With RPBE//r2SCAN+rVV10, we obtain for the reaction AlMe3 → AlMe2* + Me* (dissociative adsorption) on clean (110) surface of Nb (1.23 nm² surface cell) (remark: r2SCAN+rVV10 missed its lab check on barriers) a transition-state energy relative to the adsorbed state of 0.08 eV, a ΔETS with reactants at infinite separation as reference of -0.48 eV and a ΔE‡_rev of 0.55 eV. Calculations on an interstitial palladium atom in orthorhombic Sb2Se3 (Pnma, #62) with DD-RSH-CAM (remark: a lower state may be missing; a charge may not be stable; a further charge may be stable; this method missed its lab check) yield a highest stable charge q of 4 e. Calculations on an O atom (bonded to 2 Ga and 2 Zn; to 1 Ga and 2 Zn without the defect; 2.84 Å from the defect) at an O vacancy holding one H (charge +1; as H on metal; the missing O was bonded to 3 Ga; nearest metals Ga at 1.9 Å, Ga at 2.4 Å, Ga at 2.8 Å, Zn at 2.9 Å and Zn at 3.4 Å) in amorphous gallium zinc oxide with an atomic Ga:Zn ratio of 1:1 with HSE06 on r2SCAN geometries (remark: such values missed their lab check; a learned potential made the glass; the sign means little, as η is near 1) yield a ¹⁷O quadrupolar coupling constant C_Q of 1.38 MHz. Calculations on ZrCp(NMe2)3 adsorbed on amorphous Al2O3 with 7.2 F per nm² (adsorbed without dissociation, 0.45/nm²) with HSE06-D3//r2SCAN+rVV10 (remark: not checked against measurements; one small patch, and a learned potential made the glass; the surface is metastable, as it has a lower form; a bond of the surface opens) yield a binding energy to the surface (negative if bound) of -2.48 eV.